Computed values

a-CaMgSi2O6, reaction Ca-O + H2O → Ca-OH + H-O of one molecule with one Ca-O bond, at one 2.36 Å bond picked as typical, with the attacked Ca bonded to 6 O, and the leaving O to 1 Si, 1 Mg and 1 Ca at angles of 104° and 129° to the bond, before the molecule comes by r²SCAN+rVV10 (remark: a learned potential made the glass) → q_Bader(attacked Ca) 1.66 e, partial charge (Bader) on the leaving O -1.61 e